DFT results

NH3* → NH2* + H* on Mo(110) already carrying 8.9 × 10¹⁴ Cl adatoms/cm², 1.12 nm² surface supercell | harmonic transition-state theory on optB88-vdW//rev-vdW-DF2 (remark: the same calculation in rev-vdW-DF2 missed its lab check on clean surfaces' barriers; the layer rearranges into a higher form than its reference, and a lower one may exist; the barrier may be too high, as the path starts above the reactants' lowest state) | log10(kf/s⁻¹) at 200 °C: -0.5 | log10(kf/s⁻¹) at 300 °C: 1.8 | log10(kf/s⁻¹) at 400 °C: 3.4 | log10 of the reverse reaction rate per site in s⁻¹ at unit coverages and 300 °C: 2.7
the reaction CHICO* + O* → CICO* + OH* on Ru(0001) | harmonic transition-state theory on RPBE//rev-vdW-DF2 (remark: further bonds break past the saddle) | log10 of the forward rate constant in s⁻¹ at 200 °C, per site at unit coverages: -21.6 | log10 of the forward rate constant in s⁻¹ at 300 °C, per site at unit coverages: -15.1 | log10 of the forward rate constant in s⁻¹ at 400 °C, per site at unit coverages: -10.5